Computed values

| formula | symmetry | system | measured | theory | remark | E_form [eV per atom] |
|---|---|---|---|---|---|---|
| WMoO6 | Amm2 | - | - | rev-vdW-DF2 | - | -2.1 |
| K3NaTe2O6 | P-3 | - | - | MACE-MPA-0 (machine-learned potential) | - | -1.6 |
| Sc2Al | P6_3/mmc | - | - | PBE | - | -0.4 |
| Nb4N5 | I4/m | - | - | PET-OMat-S (machine-learned potential) | - | -1.0 |
| chalcopyrite LiGaTe2 | - | - | - | PBEsol | - | -0.6 |
| SnSi2 | I-4m2 | - | - | RPBE | doubtful: it includes the strain energy of another functional's geometry | 0.2 |
| BiAlO3 | I4/mcm | - | - | SevenNet-0 (machine-learned potential) | - | -2.1 |
| Sn4AsS2Cl | Pm | - | - | PET-MAD-S 1.6 (machine-learned potential) | doubtful: it includes the strain energy of another functional's geometry | -0.4 |
| InAlSTe | C2 | - | - | PBEsol | - | -0.4 |
| VSiC2 | R3m | - | - | PET-OMat-S (machine-learned potential) | - | 0.1 |
| SnGeTe2 | R3m | - | - | PBEsol | - | -0.2 |
| Cs2PbCdBr3Cl3 | Cmmm | - | - | PBE | - | -1.4 |
| ilmenite-type ZnTiO3 | - | - | formation enthalpy = -309.1 kcal/mol (298 K) | LDA | doubtful: it includes the strain energy of another functional's geometry | -2.7 |
| NbRuAl2 | I-4m2 | - | - | PET-OMAD-S (machine-learned potential) | - | -0.4 |
| PbCdTe2 | Pmn21 | - | - | PET-OMAD-S (machine-learned potential) | doubtful: it relaxed to a cell whose proportions differ from the given one's by over 8% | -0.3 |
| Al3GaH12 | R-3m | - | - | PET-OMat-S (machine-learned potential) | - | 0.0 |
| orthorhombic GeS | Pnma | two-dimensional structure, 1-layer | - | vdW-DF | doubtful: it includes the strain energy of another functional's geometry | -0.3 |
| RhNi4 | Immm | - | - | PBEsol | - | 0.0 |
| rock-salt LuN | - | - | formation enthalpy = -72.2 kcal/mol (NaCl type) | PBE | doubtful | -1.9 |
| SrCuNiAs2 | I-4m2 | - | - | MACE-MPA-0 (machine-learned potential) | - | -0.6 |
| theta-Al2O3 | - | - | Al2O3 (phase not stated): formation enthalpy = -1676 kJ/mol (298.15 K) | PBE | - | -2.9 |
| InGaTeSe | - | two-dimensional structure | - | PBEsol | - | -0.4 |
| CaMgF4 | Pmmn | - | - | r2SCAN | doubtful: it includes the strain energy of another functional's geometry | -3.9 |
| Mg3ZnSe3Te | P1 | - | - | PET-OMat-S+D3(BJ) (machine-learned potential) | - | -1.0 |